The Mössbauer hyperfine parameters of 197Au in YAg4Au intermetallic (space group F-43m) was studied in r2SCAN, where its Au quadrupole splitting equals 0.00 mm/s.
Within r2SCAN, the 197Au Mössbauer spectrum of B2 YAu (space group Pm-3m) is found to have an Au quadrupole splitting of 0.00 mm/s.
The 197Au Mössbauer spectrum of TiPdAuGa (space group F-43m) was studied in r2SCAN, where its Au quadrupole splitting equals 0.00 mm/s.
Within r2SCAN, the 197Au Mössbauer spectrum of Heusler CuAuZn2 (space group Fm-3m) is found to have an Au quadrupole splitting of 0.00 mm/s.
The 197Au Mössbauer spectrum of Li2AuGa (space group F-43m) was studied in r2SCAN, where its Au quadrupole splitting equals 0.00 mm/s.
The Mössbauer hyperfine parameters of 197Au in ScAgAuAl intermetallic (space group F-43m) was studied in r2SCAN, where its Au quadrupole splitting equals 0.00 mm/s.
The Mössbauer hyperfine parameters of 197Au in SrAu2Bi intermetallic (space group Fm-3m) was studied in r²SCAN+rVV10, where its Au quadrupole splitting equals 0.00 mm/s.
The 197Au Mössbauer spectrum of Pt2AuBi4 (space group Fd-3m) was studied in r²SCAN+rVV10, where its Au quadrupole splitting equals 0.00 mm/s.
Within r²SCAN+rVV10, the Mössbauer hyperfine parameters of 197Au in AuBi intermetallic (space group Fm-3m) is found to have an Au quadrupole splitting of 0.00 mm/s.
Within r2SCAN, the Mössbauer hyperfine parameters of 197Au in gold iridium sulfide (AuIr5S8) (space group F-43m) is found to have an Au quadrupole splitting of 0.00 mm/s.
Within r²SCAN+rVV10, the 197Au Mössbauer spectrum of Sr2AuAs (space group Fm-3m) is found to have an Au quadrupole splitting of 0.00 mm/s.
Within r2SCAN, the Mössbauer hyperfine parameters of 197Au in SrCaAuSn intermetallic (space group F-43m) is found to have an Au quadrupole splitting of 0.00 mm/s.
The Mössbauer hyperfine parameters of 197Au in gold iridium telluride (AuIr2Te4) (space group Fd-3m) was studied in r²SCAN+rVV10, where its Au quadrupole splitting equals 0.00 mm/s.
Within r2SCAN, the Mössbauer hyperfine parameters of 197Au in Zr6AuBi intermetallic (space group Pm-3) is found to have an Au quadrupole splitting of 0.00 mm/s.
Within r2SCAN, the Mössbauer hyperfine parameters of 197Au in TiPdAuIn intermetallic (space group F-43m) is found to have an Au quadrupole splitting of 0.00 mm/s.
The Mössbauer hyperfine parameters of 197Au in PdAu intermetallic (space group Pm-3m) was studied in r2SCAN, where its Au quadrupole splitting equals 0.00 mm/s.